Simulation summary

amorphous InGaZnO_x (In/Ga/Zn molar ratio 10/1/1), O atom (neighbours In at 2.13 Å (which has 6 O), In at 2.16 Å (6 O), In at 2.28 Å (6 O), In at 2.30 Å (6 O)), quenched structure 6, no defects, broadening of 1 eV, energy axis shifted so the ZnO peak matches experiment by LAK with a full core hole on r2SCAN geometries (remark: such values missed their lab check; a learned potential made the glass) → onset of the O K-edge absorption (where the cross-section reaches 0.25 Mb) 531.43 eV, centroid of the O K-edge absorption (over 528 to 548 eV) 538.10 eV, peak energy of the O K-edge absorption (1st of 3 peaks) 533.3 eV, peak energy of the O K-edge absorption (2nd of 3 peaks) 538.0 eV, peak energy of the O K-edge absorption (3rd of 3 peaks) 540.0 eV
amorphous Ga-Zn oxide (Ga:Zn = 5:1), O atom (neighbours Ga at 1.87 Å (which has 5 O), Zn at 1.90 Å (3 O), Ga at 1.92 Å (6 O)), defect-free, quenched sample 4, 1 eV broadening, energy scale calibrated to ZnO's measured peak by r2SCAN with a full core hole (remark: such values missed their lab check; a learned potential made the glass) → onset of the O K-edge absorption (where the cross-section reaches 0.25 Mb) 532.66 eV, centroid of the O K-edge absorption (over 528 to 548 eV) 539.01 eV, peak energy of the O K-edge absorption (1st of 3 peaks) 535.0 eV, peak energy of the O K-edge absorption (2nd of 3 peaks) 538.2 eV, peak energy of the O K-edge absorption (3rd of 3 peaks) 540.4 eV
amorphous indium gallium oxide with an atomic In:Ga ratio of 3:1, mean spectrum of 8 random O atoms, quenched structure 7, no defects, broadening of 1 eV, energy axis shifted so the ZnO peak matches experiment by LAK with a full core hole on r2SCAN geometries (remark: such values missed their lab check; a learned potential made the glass) → onset of the O K-edge absorption (where the cross-section reaches 0.25 Mb) 531.90 eV, centroid of the O K-edge absorption (over 528 to 548 eV) 538.39 eV, peak energy of the O K-edge absorption (1st of 2 peaks) 534.0 eV, peak energy of the O K-edge absorption (2nd of 2 peaks) 538.8 eV
amorphous InGaZnO4 of low density (5.53 g/cm³), O atom (neighbours Ga at 2.00 Å (which has 5 O), In at 2.11 Å (4 O), Zn at 2.14 Å (4 O), In at 2.26 Å (5 O); 2.76 Å from the defect) at an O vacancy (charge +2; the missing O was bonded to 2 In, 1 Ga and 1 Zn; nearest metals Ga at 2.0 Å, Zn at 2.0 Å, In at 2.2 Å, In at 2.7 Å and In at 2.8 Å), 1 eV broadening, energy scale calibrated to ZnO's measured peak by LAK with a full core hole on r2SCAN geometries (remark: such values missed their lab check; a learned potential made the glass) → onset of the O K-edge absorption (where the cross-section reaches 0.25 Mb) 531.33 eV, centroid of the O K-edge absorption (over 528 to 548 eV) 538.22 eV, peak energy of the O K-edge absorption (1st of 4 peaks) 532.3 eV, peak energy of the O K-edge absorption (2nd of 4 peaks) 534.4 eV, peak energy of the O K-edge absorption (3rd of 4 peaks) 538.2 eV, peak energy of the O K-edge absorption (4th of 4 peaks) 542.5 eV
amorphous InGaZnO_x (In/Ga/Zn molar ratio 2/3/1), O atom (neighbours Ga at 1.88 Å (which has 5 O), Ga at 1.89 Å (4 O), In at 2.09 Å (6 O), Zn at 2.27 Å (5 O)), quenched structure 8, no defects, broadening of 1 eV, energy axis shifted so the ZnO peak matches experiment by LAK with a full core hole on r2SCAN geometries (remark: such values missed their lab check; a learned potential made the glass) → onset of the O K-edge absorption (where the cross-section reaches 0.25 Mb) 532.47 eV, centroid of the O K-edge absorption (over 528 to 548 eV) 538.97 eV, peak energy of the O K-edge absorption (1st of 3 peaks) 534.8 eV, peak energy of the O K-edge absorption (2nd of 3 peaks) 539.0 eV, peak energy of the O K-edge absorption (3rd of 3 peaks) 543.9 eV